First-principles data

| formula | symmetry | method | average of the 10 shortest interatomic distances from the Ni site [Å] |
|---|---|---|---|
| ordered Ni$_{2}$Ge$_{0.5}$Si$_{0.5}$ | C2/m | DFT-PBEsol | 2.524 |